HSE06 gives monoclinic Mn2CrI4Br2 (C2/m) a calculated band gap of 2.35 eV.
HSE06+D3 predicts that chalcopyrite-ordered Ga2SbAs has a highest vibration at Γ, without the longitudinal shift, in HSE06 of 273 cm⁻¹, a share of the strongest infrared line in the strength of all, in HSE06 of 38 %, a strength of the strongest infrared line in HSE06 of 219 km/mol per formula unit, a strength per volume of all the infrared lines in HSE06 of 5.81 km/mol per Å³ and a frequency of the strongest infrared line in HSE06 of 273 cm⁻¹.
r2SCAN gives orthorhombic ZrFeIr (Imma) a largest atomic moment of 2.79 μB, a magnetisation of 0.00 T, a size of the spin polarisation at Fermi level of 0.00 % and a lead of parallel spins over the best other order of -10 meV per magnetic atom.
r²SCAN+rVV10 gives wurtzite MgSe (P63mc) a volume of 26.1 Å³/atom.